{"formula": "Sc₃OsC₄", "sg": "#71", "xc": "r²SCAN + spin-orbit coupling", "remark": "not checked against measurements; the lattice has imaginary phonons at 295 K in one or more functionals", "combined area of the spin-up and spin-down Fermi surfaces [Å⁻²]": 16.4, "average carrier speed at the Fermi level [×10⁵ m/s]": 4.20, "DOS at E_F [states/(eV atom)]": 0.332}
{"formula": "amorphous Ga₂O₃", "case": "Ga atom (bonded to 4 O at 1.82 to 1.89 Å) (the 3rd highest in coupling of 4 such), defect-free, melt-quenched sample 8", "xc": "r2SCAN", "remark": "such values missed their lab check; a learned potential made the glass; the sign means little, as η is near 1", "⁷¹Ga quadrupolar coupling constant C_Q [MHz]": 11.9, "electric field gradient asymmetry parameter": 0.90}
{"formula": "S at the [11̄00](112̄2) STGB in hcp Ru (tilt axis [11̄00], boundary plane (112̄2))", "case": "substitutional at the most open Ru site, one solute per 0.95 nm²", "xc": "r2SCAN", "remark": "this method missed its lab check", "impurity segregation energy with respect to the substitutional position in bulk Ru (negative = attractive) [eV]": -0.36}
{"formula": "an O vacancy with added F near the interface of monoclinic HfO2(001) on amorphous SiO2", "case": "0.5 Å into the monoclinic HfO2 from interface 2", "xc": "HSE06", "remark": "one site in one model", "M_tot (spin) for charge state 0 [μB]": 1, "shortest bond distance from the F atom, to a neighbouring Hf, charge state 0 [Å]": 2.057, "IAO atomic charge of F for the defect in charge state 0 [e]": -0.49, "largest atomic Hirshfeld spin population, on Si, charge state 0 [μB]": 0.61}
{"formula": "reaction Mo((CH₃)₃CN)2(N(CH₃)₂)2* → Mo((CH₃)₃CN)2(CH₃NCH₂)(N(CH₃)₂)* + H* on Mo(110) precovered with 4.6 CO per nm²", "case": "slab cell with a surface area of 1.75 nm²", "xc": "rev-vdW-DF2", "remark": "this method missed its lab check on clean surfaces' barriers; any barrier to entering the layer is left out", "E_a,app (from the gas-phase reactant) [eV]": -4.25}
{"formula": "amorphous Ru₅₀Ta₅₀ with one Ru atom replaced by Zr", "case": "average over sites", "xc": "r2SCAN", "remark": "this method missed its lab check; a learned potential made the glass; some hops differ from the host atom's; only 1 site gave a value; sites were chosen for an easy hop of the host's atom", "excess activation energy of vacancy-mediated hopping over Ru's own (hop barrier difference less vacancy binding) [eV]": -1.17}
{"formula": "alpha-Al2O3", "sg": "R-3c", "case": "C on O's site next to Zr on Al's site, charge 0, spin 1/2, about C1 symmetry, nucleus: Al with 6 O at 1.85 to 1.98 Å, 4.56 Å from the atom with the most spin", "xc": "DD-PBE0 on HSE06 geometries", "remark": "the isotropic part lacks core polarization", "²⁷Al isotropic hyperfine coupling constant [MHz]": 6.43, "b(²⁷Al) = (A_∥ − A_iso)/2 [MHz]": 0.81}
{"formula": "non-crystalline In–Ga–Zn oxide with [In]:[Ga]:[Zn] = 1:2:1", "case": "In atom (bonded to 5 O; 3.88 Å from the defect) at an O vacancy (charge 0; the missing O was bonded to 2 Ga and 1 Zn; nearest metals Zn at 1.6 Å, Ga at 1.7 Å, Ga at 2.3 Å, Ga at 2.8 Å and Zn at 3.7 Å)", "xc": "r2SCAN", "remark": "such values missed their lab check, which had only other elements; a learned potential made the glass", "quadrupole coupling constant C_Q of ¹¹⁵In [MHz]": 154, "electric field gradient asymmetry parameter": 0.38}